## pristine (100) surface of TiN, H2O adsorbed on a full inhibitor layer of aniline (bound by aniline → C6H6N* + ½ H2; 4.5 per nm²), 1.78 nm² periodic slab model
RPBE//r²SCAN+rVV10 results
remark: r2SCAN+rVV10 missed its lab check on layers' densities and losses
molecular adsorption energy (negative if bound): -0.29 eV

## bare Ru(0001) surface, bis(ethylcyclopentadienyl)ruthenium adsorbed on a full inhibitor layer of bis(dimethylamino)dimethylsilane (bound by SiMe2(NMe2)2 → SiC6H17N2* + ½ H2; 1.9 per nm²), less one molecule per cell,, 1.57 nm² periodic slab model
optB88-vdW//r²SCAN+rVV10 results
remark: not checked against measurements
molecular adsorption energy (negative if bound): -1.32 eV

## OH-terminated amorphous SiO2 (4.1 OH nm⁻²), tricarbonyl(trimethylenemethane)ruthenium adsorbed on a full inhibitor layer of trimethoxy(phenyl)silane (bound by SiPh(OMe)3 + H* → SiC8H11O2* + CH4O; 2.1 per nm²), less one molecule per cell,, 1.45 nm² periodic slab model
r²SCAN+rVV10 results
remark: not checked against measurements; one patch of a glass that a learned potential made; the reference layer relaxed to a lower form; the slab has a lower form
molecular adsorption energy (negative if bound): -0.78 eV

## amorphous Si3N4 with surface densities of 4.3 NH2 and 4.3 NH per nm², MoOF4 adsorbed on a full inhibitor layer of acetylacetone (enol) (bound by Hacac + NH2* → C5H7O2* + NH3; 3.4 per nm²), less one molecule per cell,, 1.16 nm² periodic slab model
r²SCAN+rVV10 results
remark: not checked against measurements; one patch of a glass that a learned potential made; the slab has a lower form
molecular adsorption energy (negative if bound): -1.31 eV